{"formula": "NdTe", "case": "slab cut parallel to the (001) plane, thickness ≈ 10 Å, Mn substituted for the outermost Nd", "xc": "DFT-PBEsol", "largest spin moment on one atom [μB]": 4.333}
{"formula": "VP2S6", "sg": "R3", "xc": "TASK", "largest spin moment on one atom [μB]": 1.639}
{"formula": "C₅Ti₃V₂", "case": "slab cut parallel to the (010) plane, thickness ≈ 8 Å, Cr substituted for the outermost Ti", "xc": "BLYP", "remark": "doubtful", "largest spin moment on one atom [μB]": 0.766}
{"formula": "tetragonal K₂O₄U", "sg": "I4/mmm", "case": "Vac_K⁰, 35-atom supercell", "xc": "PBEsol+U", "largest spin moment on one atom [μB]": 0.057}